Calculated properties

When an O atom (bonded to 3 In and 1 Zn; 2.67 Å from the defect) at an O vacancy holding one H (charge +1; as H on metal; the missing O was bonded to 3 In and 1 Ga; nearest metals Ga at 1.9 Å, In at 2.2 Å, In at 2.4 Å, In at 2.5 Å and Ga at 3.4 Å) in In-Ga-Zn oxide (amorphous, 2:1:2 metal atomic ratio) is calculated with r²SCAN (remark: not checked against measurements; a learned potential made the glass; without the cell's charged background, about 0.2 eV higher per unit of positive charge; with the core hole its sign may differ), the initial-state ΔBE(O 1s) vs. the O mean in the defect-free film is 0.29 eV and the initial-state chemical shift of the O 1s XPS binding energy from the same atom's defect-free value is 0.37 eV.
When charge-compensated B-doped tetragonal HfO2 (P42/nmc) with B on 12.5% of cation sites and vacancies on 3.12% of O sites (fully relaxed, single Hf28B4O62 SQS) is calculated with r2SCAN+rVV10 (remark: the tetragonal cell is distorted, and is tetragonal only on average), the mean Bader net atomic charge on boron is 2.42 e, the mean Bader net atomic charge on hafnium is 2.72 e and the mean Bader net atomic charge on oxygen is -1.39 e.
When HfCp2Cl2 adsorbed on amorphous SiO2 with 4.1 F per nm² (not dissociated, surface concentration 0.69E14 cm-2) is calculated with r2SCAN+rVV10 (remark: one small patch, and a learned potential made the glass; the surface is metastable, as it has a lower form), the net Bader charge of the adsorbate is 0.04 e and the ΔE_vac on adsorption is -0.38 eV.
We ran B2GP-PLYP-D3(BJ)//ωB97X-D3(BJ) on the dissociation of an isolated InFI molecule into InI and F⁻ upon capture of a free electron (remark: not checked against measurements) and found that its 0 K thermochemical threshold energy is -0.58 eV.